DFT results

Formula; System; Method; Remark; Result
a parallel bilayer of GaSe-type InS on ZrSe2 in AbC CaaC stacking; sites lettered from the bottom, anions in capitals, strained to a common lattice; DFT (LDA); not checked against measurements; "energy relative to AbC AbbA stacking 80.73 meV per unit cell; d_int (distance between the layers' facing atomic planes) 3.508 angstrom; out-of-plane potential difference (top minus bottom, in vacuum) 115.1 mV"
a parallel bilayer of GaSe-type AlSe on SnS2 in AbC BccB stacking; sites lettered from the bottom, anions in capitals, strained to a common lattice; HSE06-D3(BJ) on r²SCAN+rVV10 geometries; "not checked against measurements; sensitive to the layer spacing, which this method didn't relax"; energy relative to AbC AbbA stacking 2.42 meV per unit cell
bilayer of GaSe-type GaInSe2 (Se-In-Ga-Se from the bottom) on ZrSe2 midway between AbC AbbA and AbC BccB stacking; stacking written from the bottom layer up, anion sites capitalized, lattice mismatch fully accommodated by strain; r²SCAN+rVV10; not checked against measurements; "energy relative to AbC AbbA stacking 19.63 meV per unit cell; d_int (distance between the layers' facing atomic planes) 3.269 angstrom; out-of-plane potential difference (top minus bottom, in vacuum) 324.1 mV"
bilayer of GaSe-type GaInS2 (S-In-Ga-S from the bottom) on SnSe2 midway between AbC AbbA and AbC BccB stacking; stacking written from the bottom layer up, anion sites capitalized, lattice mismatch fully accommodated by strain; DFT (LDA); not checked against measurements; "energy relative to AbC AbbA stacking 19.76 meV per unit cell; d_int (distance between the layers' facing atomic planes) 3.015 angstrom; out-of-plane potential difference (top minus bottom, in vacuum) 305.9 mV"